Q: What does PBE give for oxygen incorporated on the carbon sublattice (O_C) in trigonal V3CN2 in P-3m1 (substituted fraction x = 1/4)?
A: The ΔE_sub is -2.79 eV.

Task: estimate the MACE-MPA-0+D3(BJ) (machine-learned potential) result for zirconium incorporated on the aluminum sublattice (Zr_Al) in rhombohedral AlIn3O6 in R3 (substituted fraction x = 1/4).
Answer: ΔE_sub -0.70 eV